revTPSS predicts that Ba2TiTaO6 (Fm-3m) has a mean density of states in a window of roughly ±0.2 eV centred on EF of 0.218 states/eV per atom.